Simulation summary

When the (001) surface of Na3NbSe4 in I-43m (11.0 Å film) is calculated with DFT-HSE06, the theoretical energy gap is 2.22 eV.
When a (100) film of Fe2Co3Ni2 (about 8 Å thick (on the ordered crystal's own axes), with Mn for the outermost Fe) is calculated with HSEsol, the theoretical energy gap is 0.00 eV.
We ran PBEsol+DMFT on the (001) surface of Co₂Fe₃ in I4/mmm, no. 139 (film thickness 14.1 Å) and found that its theoretical energy gap is 0.00 eV.
We ran DFT-HSE06 on Sn₂CdMgO₆ in R3, no. 146 and found that its theoretical energy gap is 3.51 eV.
We ran DFT-HSE06 on the (010) surface of MgZn6Ga2 in Immm (3.7 Å film) and found that its theoretical energy gap is 0.00 eV.
When the (101̄0) surface of AlZn₂Y₄Mg in R3̄m, no. 166 (film thickness 7.3 Å) is calculated with DFT-PBEsol, the theoretical energy gap is 0.00 eV.
We ran DFT-HSE06 on the (110) surface of Cs2KIrH6 in Fm-3m (12.4 Å film) and found that its theoretical energy gap is 2.82 eV.
When a (101) film of Al₃Nb₅ (thickness ~11 Å, Zr replacing the outermost Nb atoms) is calculated with DFT-PBEsol, the theoretical energy gap is 0.00 eV.